Calculated properties

Ba8Sb3AsBr4 [R-3m] was studied in r2SCAN+rVV10, where its electrons per atom (filled shells, As 4s) equals 1.8, its band centre from the valence band top (filled shells, As 4s) equals -8.55 eV, its electrons per atom (filled shells, As 4p) equals 5.0, its band centre from the valence band top (filled shells, As 4p) equals -0.57 eV, its electrons per atom (filled shells, Br 4p) equals 5.8 and its band centre from the valence band top (filled shells, Br 4p) equals -4.38 eV.
CsOsO$_{3}$N [Pnma] was studied in r2SCAN, where its electrons per atom (filled shells, Cs 5p) equals 6.0, its band centre from the valence band top (filled shells, Cs 5p) equals -5.64 eV, its electrons per atom (filled shells, Os 5d) equals 4.7, its band centre from the valence band top (filled shells, Os 5d) equals -4.86 eV, its electrons per atom (filled shells, O 2p) equals 4.7 and its band centre from the valence band top (filled shells, O 2p) equals -2.33 eV.